Simulation summary

Task: estimate the r2SCAN result for the (110) orthorhombic TaMg2N3 surface in No. 36 (top layer MgN, then MgTaN).
Answer: filled surface states above valence top 0.61 eV, empty surface states below conduction bottom 1.10 eV and tensile surface stress averaged over directions -1.2 N/m

Q: What does r2SCAN+rVV10 give for the (201) alpha-germanium monoselenide surface (top layer Se, then Se and 2 Ge)?
A: The filled surface states above valence top is 0.11 eV and the tensile surface stress averaged over directions is 0.2 N/m.